Simulation summary

We ran r²SCAN on an excess nitrogen atom in a-TaN (one simulation box, energy maximum along the lowest-barrier percolating route, surrounded by Ta at 1.95, 2.06 and 2.09 Å) (remark: a learned potential made the glass) and found that its q_Bader(N) is -1.43 e, its estimated partial volume per N atom is 13.6 Å^3 and its maximum host-atom displacement d_max (found for nitrogen) is 0.97 Å.
We ran optB88-vdW//rev-vdW-DF2 on the reaction WO(N(CH3)2)* → WO* + N(CH3)2* on W(110) (remark: the same calculation in rev-vdW-DF2 missed its lab check) and found that its forward activation barrier from the adsorbed reactant is 1.20 eV.
When HI on Al-terminated Al3Ta(110) is calculated with detailed balance with unit sticking on r2SCAN+rVV10//rev-vdW-DF2 (remark: the same calculation in rev-vdW-DF2 missed its lab check on binding energies; some starts fell apart, so it may be short-lived), the log10 k_des (s⁻¹) at 200 °C is 11.7, the log10 k_des (s⁻¹) at 300 °C is 12.1 and the log10 k_des (s⁻¹) at 400 °C is 12.4.
We ran r2SCAN+rVV10//rev-vdW-DF2 on CO2* → CO* + O* on the Si-terminated TaSi2(10-12) surface (remark: not checked against measurements; the surface itself rearranges) and found that its ΔEr (each adsorbed species calculated separately) is -1.47 eV.
Experimentally, Si (Fd-3m) has a defect level above the valence band of 0.34 eV (for Ag, 300 K, acceptor). When silver on a lattice site in diamond cubic elemental silicon (most stable configuration of each charge state) is calculated with HSE (remark: the spin is unsure), the ε(0/-1) − Ev is 0.67 eV, the pressure coefficient of ε(0/-1) − EV is -13 meV/GPa and the shift per unit pressure of the (0/-1) trap depth measured from the conduction band edge, EC − ET is -4 meV/GPa.
When an In atom (neighbours O at 2.04, 2.11, 2.16, 2.24 and 2.26 Å; H at 2.13 Å; nearest metal Zn at 3.04 Å; 2.13 Å from the defect) at an O vacancy holding two H (charge +1; as two H on metals; the missing O was bonded to 3 In and 1 Zn; nearest metals Zn at 1.7 Å, In at 2.3 Å, In at 2.3 Å, In at 2.5 Å and Zn at 3.0 Å) in amorphous InGaZnO4 is calculated with HSE06 on r2SCAN geometries (remark: a learned potential made the glass; the structure isn't a minimum in HSE06; this method's Ga and In couplings were 30 to 70% too small in two measured radicals; the isotropic part lacks core polarization; this form is never the stable one in HSE06), the ¹¹⁵In Fermi contact hyperfine coupling is 7.1 MHz, the smallest-magnitude principal value of the ¹¹⁵In hyperfine tensor is -5.5 MHz, the principal value of A(¹¹⁵In) with the second-largest magnitude is -9.5 MHz and the ¹¹⁵In A-tensor principal value (largest by absolute value) is 36.1 MHz.
When the gas-phase dissociative ionization e⁻ + TaCl4(dmae) → TaCl4 + dmae⁺ (rearranged) + 2 e⁻ (dmae: 2-dimethylaminoethoxo) is calculated with r2SCAN-D4//ωB97X-D3(BJ) (remark: not checked against measurements), the thermodynamic threshold (T = 0 K) is 9.87 eV.
We ran DD-PBE0 on HSE06 geometries on the fluorine–hydrogen complex (F_O–H_i) in quartz (silicon(IV) oxide) [P3221, no. 154] (charge -1, spin 1/2, about C1 symmetry, nucleus: H with 2 Si at 1.63 to 1.82 Å, part of the defect, 1.82 Å from the atom with the most spin) (remark: this charge is never the stable one) and found that its isotropic hyperfine constant a of the ¹H nucleus is 409 MHz, its axial component b of the ¹H hyperfine tensor (with A∥ = a + 2b) is 3.20 MHz and its Voronoi spin population of the atom is 0.240 electrons.
When O bound to the Ti vacancy in hexagonal Ti2AlC [P63/mmc, no. 194] (3-fold Ti-coordinated O, one Al atom transferred from the Al to the Ti sublattice) is calculated with r2SCAN+rVV10 on rescaled r2SCAN geometries (remark: not checked against measurements; the lone vacancy reconstructs, with one Al atom moved from its own site to a site of Ti), the ZPE-uncorrected E_bind(O_i–vacancy) with attraction taken as positive is 0.68 eV and the zero-point-corrected vacancy binding energy E_bind of interstitial O (ZPE from r2SCAN, positive when binding is favorable) is 0.68 eV.
When an H atom (of a hydroxyl; nearest O at 1.005 and 1.69 Å; its O has Ga at 1.90 Å (which has 4 O), Zn at 2.08 Å (4 O), Zn at 2.18 Å (4 O)) at interstitial H (charge -1; as a hydroxyl; nearest metals Ga at 2.3 Å, Zn at 2.4 Å, Zn at 2.7 Å, Zn at 2.8 Å and In at 3.0 Å) in amorphous In-Ga-Zn oxide (In:Ga:Zn = 1:3:6) is calculated with HSE06 on r2SCAN geometries (remark: such values missed their lab check, which had only other elements; a learned potential made the glass; metals trap two of the electrons, and in HSE06 such forms are almost never as stable as charge +1), the C_Q (e²qQ/h) of ²H is 0.185 MHz and the EFG asymmetry parameter η is 0.09.
When one Cd atom on free-standing pristine hexagonal bilayer SiO2 (at the transition state for passing through) is calculated with r2SCAN+rVV10, the distance of the atom from the monolayer mid-plane is 2.14 Å, the q_Bader(Cd) is 0.16 e, the local magnetic moment on the Cd atom from Hirshfeld partitioning is 0.00 μB, the total magnetic moment is 0 μB, the shortest Cd-O distance is 2.74 Å and the shortest Cd-Si distance is 3.12 Å.
We ran rev-vdW-DF2 on SiCl3N(CH3)2 on Si-terminated CoSi2(111) (remark: this method missed its lab check) and found that its adsorbate binding energy (negative = attractive) is -0.64 eV and its formation energy w.r.t. CH4(g), NH3(g), SiH4(g), HCl(g) and H2(g) is -1.73 eV.
When vacancy-mediated silicon diffusion in cubic columbium [Im-3m, no. 229] (substituting for Nb, as a complex with a vacant Nb site) is calculated with r²SCAN (remark: this method missed its lab check on differences between solutes), the Ea for diffusion, equilibrium cv is 3.34 eV and the activation energy of diffusion at a fixed vacancy concentration is 0.55 eV.
We ran LAK on r2SCAN geometries on an In atom (neighbours O at 2.16, 2.16, 2.16 and 2.19 Å; H at 1.96 and 2.18 Å; nearest metal Zn at 3.04 Å; 1.96 Å from the defect) at an O vacancy holding two H (charge +1; as two H on metals; the missing O was bonded to 3 In and 1 Zn; nearest metals In at 2.0 Å, Zn at 2.1 Å, In at 2.3 Å, In at 2.5 Å and Zn at 3.6 Å) in amorphous 2:1:2 indium-gallium-zinc oxide (remark: a learned potential made the glass; the structure isn't a minimum in HSE06; this form is never the stable one in HSE06) and found that its s contribution to the local spin moment in the PAW sphere is -0.007 electrons, its p-projected spin density integrated over the atomic PAW sphere is -0.003 electrons and its d-orbital spin population in the atom's PAW sphere is 0.008 electrons.
When an added Ru atom in a-Al3O3N (for q = -1, averaged over cells with only the lowest-energy site of each counted) is calculated with r²SCAN (remark: this method missed its lab check; a learned potential made the glass), the distance between Ru and the closest atom is 2.08 Å.
When an extra Mg atom in amorphous Al3O3N (charge +2, Fermi level at mid-gap, mean over cells' lowest sites) is calculated with HSE06 on r2SCAN geometries (remark: not checked against measurements; a learned potential made the glass; the glass settled further in some cells), the E_sol (ref. free Mg atom) is -3.01 eV.